NiAg(11-20) surface [P-6m2] (thickness t = 8.2 Å) was studied in PBE, where its density of states N(E) averaged over approximately EF ± 0.2 eV equals 1.121 states/eV per atom and its largest on-site spin moment equals 0.500 μ_B.

rock-salt TiN(1 1 0) surface [Fm-3m] (thickness t = 5.9 Å) was studied in PW91, where its density of states N(E) averaged over approximately EF ± 0.2 eV equals 0.490 states/eV per atom.